An O atom (bonded to 1 In and 2 Ga; 3.05 Å from the defect) at interstitial H (charge +1; as a hydroxyl; nearest metals Ga at 2.3 Å, Ga at 2.4 Å, Zn at 2.5 Å, Zn at 2.6 Å and Ga at 3.1 Å) in amorphous In-Ga-Zn oxide (In:Ga:Zn = 1:4:1) was studied in r2SCAN meta-GGA (remark: such values missed their lab check; a learned potential made the glass), where its ¹⁷O quadrupole coupling C_Q (eQV_zz/h) equals 5.66 MHz and its EFG asymmetry parameter η equals 0.53.